orthorhombic HfWSi in Pnma, silicon-site cobalt, 1 in every 8 substituted; HSE06; substitution energy 2.71 eV
YAlGe in I4/mmm, neutral Ge-on-Al antisite, 30-atom cell; optB88-vdW; DOS within ~0.4 eV of E_F 0.423 states/eV per atom
tetragonal Lu2Au2In(100) in P4/mbm, thickness t = 3.9 Å; r²SCAN+SOC; work function φ 3.77 eV
monoclinic In4Ga4P3As5 in Pm, arsenic-site silicon (site 3 of 5), 1 in every 10 substituted; HSE06; calculated widest gap in the density of states around E_F 0.736 eV; calculated E_LUMO − E_HOMO 0.000 eV
tetragonal SrCa5Mg4 in P4/mmm, calcium-site hafnium (site 2 of 3), 1 in every 20 substituted; r²SCAN+SOC (remark: doubtful: it includes the strain energy of another functional's geometry); substitution energy 1.85 eV
Fe5Sb4 in I4/m, (110) surface, 6.5 Å film; PBEsol+DMFT; largest long-lived d-shell local moment in the paramagnetic state 1.759 μ_B; largest equal-time local magnetic moment of any d shell 2.274 μ_B
orthorhombic ZrMoSi(010) in Pnma, thickness t = 5.2 Å; r²SCAN+SOC; work function φ 3.95 eV
trigonal Mg6Pt2Ag(10-10) in P-3m1, thickness t = 4.0 Å; HSE06 (remark: doubtful); DOS within ~0.2 eV of E_F 0.357 states/eV per atom
hexagonal HfZrCS in P-6m2, neutral sulfur vacancy (next to 6 Zr), supercell size: 32 atoms; optB88-vdW; DOS within ~0.4 eV of E_F 0.275 states/eV per atom
monoclinic Cd3Sn2PbAs3Sb3 in Cm; LDA; V/N 30.8 Å³/atom
Mg2GaGe in P21/m; PET-MAD-S 1.6 (machine-learned potential); V/N 19.6 Å³/atom
tetragonal TiCo2Pt in P42/mmc, titanium-site scandium, 1 in every 8 substituted; r2SCAN (remark: doubtful: it includes the strain energy of another functional's geometry); substitution energy 0.24 eV
tetragonal Ba2InGa7 in P-4m2, neutral gallium vacancy (site 2 of 5), supercell size: 30 atoms; AM05; DOS within ~0.4 eV of E_F 0.298 states/eV per atom
Ga2AlN2As in P3m1, Cd substituting for Al (3-fold site), 1 in 6; r²SCAN+D4; substitution energy 0.69 eV
hexagonal Ru2B3 in P63/mmc, ruthenium-site chromium, 1 in every 16 substituted; AM05 (remark: doubtful: it includes the strain energy of another functional's geometry); substitution energy 0.05 eV
hexagonal AuBi(10-10) in P63/mmc, thickness t = 11.9 Å; r2SCAN; DOS within ~0.2 eV of E_F 0.375 states/eV per atom
trigonal Mg2VI6 in P-31m, freestanding sheet, 1L; HSE12; largest local spin magnetic moment μ_spin 2.686 μ_B
Cr3Si-type V3Ge, neutral germanium vacancy, supercell size: 32 atoms; HSE06; DOS within ~0.4 eV of E_F 0.868 states/eV per atom
tetragonal Rh4Zn3Sb in I4/mmm, neutral zinc vacancy (next to 8 Rh, 1 Sb and 5 Zn), supercell size: 32 atoms; r2SCAN; DOS within ~0.4 eV of E_F 0.292 states/eV per atom
tetragonal MoRu2Ni in P4/mmm, neutral molybdenum antisite on the nickel site, 32-atom cell, chemical potentials of the pure elements; PBEsol; formation energy E_f 0.76 eV
orthorhombic SrCaInN in Cmcm; PBEsol; DOS within ~0.2 eV of E_F 0.337 states/eV per atom
orthorhombic PdGa3(100) in Cmcm, thickness t = 5.1 Å; PBEsol; work function φ 4.30 eV
monoclinic TiSn2PtSe8 in P2/m, neutral selenium vacancy (next to 2 Sn and 1 Ti), supercell size: 24 atoms; BEEF-vdW; DOS within ~0.4 eV of E_F 0.224 states/eV per atom
TaMoN in R3m, (11-20) surface, 4.4 Å film; HSE06; DOS within ~0.2 eV of E_F 0.282 states/eV per atom